Simulation summary

Compound	Symmetry	System	Theory	Remark	Result
zinc-blende AlP	-	Li-for-Al substitution (Li_Al)	HSE	a charge may not be stable; a further charge may be stable	q_max (stable charge states) 1 e
Al4Sb3As	P-43m	vanadium (V, which isn't a vacancy) on Al's site, an ordered alloy	HSE	this method missed its lab check	q_max (stable charge states) 0.00 e; lowest thermodynamically stable charge state -1 e
MgAl2O4 spinel	Fd-3m	Ca on Mg's site	r2SCAN with HSE06 band edges	-	q_max (stable charge states) 1 e; lowest thermodynamically stable charge state 0.00 e
luzonite Ga0.75Al0.25As	-	F-for-As substitution (F_As), an ordered alloy	HSE	-	q_max (stable charge states) 2 e
orthorhombic Ta3N5	-	Au-for-Ta substitution (Au_Ta), on the 8f site with 6 N neighbours at a mean 2.09 Å	DD-RSH-CAM	a further charge may be stable	q_max (stable charge states) 0.00 e; lowest thermodynamically stable charge state -4 e
ordered AlSb0.125As0.875	F-43m	S-for-As substitution (S_As), an ordered alloy, on the 24g site with 4 Al neighbours at a mean 2.47 Å	DD-RSH-CAM	this method missed its lab check	q_max (stable charge states) 1 e; lowest thermodynamically stable charge state 0.00 e
ordered Ga0.75Al0.25P	P-43m	F-for-P substitution (F_P), an ordered alloy	DD-RSH-CAM	-	q_max (stable charge states) 2 e
monoclinic As2Se3	-	Pt-for-As substitution (Pt_As), on the 4e site with 3 Se neighbours at a mean 2.42 Å	DD-RSH-CAM	-	q_max (stable charge states) 1 e; lowest thermodynamically stable charge state -3 e
Al7BN8	Cm	Sr-for-B substitution (Sr_B), an ordered alloy	HSE	not checked against measurements	q_max (stable charge states) 1 e; lowest thermodynamically stable charge state -1 e
ordered AlSb0.5As0.5	P-4m2	K-for-Al substitution (K_Al), an ordered alloy	r2SCAN+rVV10 with HSE06 band edges	a further charge may be stable	q_max (stable charge states) 1 e; lowest thermodynamically stable charge state -2 e
ordered ZnSe0.25S0.75	P-43m	Rh-for-Zn substitution (Rh_Zn), an ordered alloy	DD-RSH-CAM	a charge may not be stable	q_max (stable charge states) 2 e
BiSbTe3	P2/m	As-for-Te substitution (As_Te), an ordered alloy, on the 2n site with 1 Sb + 2 Bi neighbours at a mean 3.04 Å	r2SCAN+rVV10 with HSE06 band edges	this method missed its lab check	q_max (stable charge states) 0.00 e; lowest thermodynamically stable charge state -1 e
WO3	P2_1/c	Mn-for-W substitution (Mn_W)	DD-RSH-CAM	this method missed its lab check	q_max (stable charge states) 1 e; lowest thermodynamically stable charge state -5 e
ordered PbZr0.5Ti0.5O3	R3m	interstitial Pd (Pd_i)	HSE	a further charge may be stable; a lower state may be missing; this method missed its lab check	q_max (stable charge states) 4 e; lowest thermodynamically stable charge state 0.00 e
Aurivillius-phase Ta2Bi2SrO9	Cmc2_1	Pt-for-Sr substitution (Pt_Sr)	HSE	a further charge may be stable	q_max (stable charge states) 2 e; lowest thermodynamically stable charge state -2 e
orthorhombic Sb2Se3	-	vanadium-for-Sb substitution, on the 4c site with 5 Se neighbours at a mean 2.84 Å	DD-RSH-CAM	this method missed its lab check	q_max (stable charge states) 0.00 e; lowest thermodynamically stable charge state -1 e
rhombohedral TiBaO3	-	interstitial Mo (Mo_i)	HSE	a lower state may be missing; the guest may have taken a host atom's site; a further charge may be stable; this method missed its lab check	q_max (stable charge states) 6 e
2H-MoSe2	-	Ni-for-Mo substitution (Ni_Mo)	HSE	a charge may not be stable; this method missed its lab check	q_max (stable charge states) 1 e; lowest thermodynamically stable charge state -2 e
GaAl7N8	Cm	Ba on Al's site, an ordered alloy, on the 2a site with 4 N neighbours at a mean 1.90 Å	r2SCAN with HSE06 band edges	a further charge may be stable; this method missed its lab check	q_max (stable charge states) 0.00 e; lowest thermodynamically stable charge state -1 e
ordered In0.75Al0.25As	P-43m	Se-for-As substitution (Se_As), an ordered alloy	HSE	this method missed its lab check	q_max (stable charge states) 1 e; lowest thermodynamically stable charge state 0.00 e
sphalerite (ZnS)	-	Rh-for-Zn substitution (Rh_Zn)	HSE	-	q_max (stable charge states) 1 e; lowest thermodynamically stable charge state -1 e
ordered Mg0.5Zn0.5O	Pmc2_1	interstitial N (N_i), an ordered alloy	DD-RSH-CAM	a lower state may be missing; a further charge may be stable; this method missed its lab check	q_max (stable charge states) 3 e; lowest thermodynamically stable charge state -1 e
ordered Ga0.875Al0.125As	F-43m	interstitial H (H_i), an ordered alloy	r2SCAN with HSE06 band edges	a lower state may be missing	q_max (stable charge states) 1 e; lowest thermodynamically stable charge state -1 e
ordered Mg0.75Cd0.25Te	P-43m	vanadium-for-Mg substitution, an ordered alloy	DD-RSH-CAM	this method missed its lab check	q_max (stable charge states) 1 e; lowest thermodynamically stable charge state 0.00 e